Within DFT (r2SCAN), Zr on Ti's site in TiB2 in P6/mmm is found to have a net Bader charge of zirconium of 1.65 e, an atomic magnetic moment of zirconium of 0 μ_B, a relaxation volume ΔV_rel of 5.7 Å³, a shortest zirconium-boron distance of 2.42 angstrom and a shortest zirconium-titanium distance of 3.03 angstrom.

Zr adatom on free-standing 1T-phase PtSe2 monolayer with a single Pt monovacancy (where it lands from below) was studied in r2SCAN+rVV10 (remark: the atom pulls one of the sheet's from its place), where its Zr Bader charge equals 1.77 e, its atomic moment of zirconium by Hirshfeld analysis equals 0.00 μ_B, its total magnetic moment equals 0.0 μ_B, its distance of closest approach between Zr and Pt atoms equals 2.46 angstrom and its distance of closest approach between Zr and Se atoms equals 2.81 angstrom.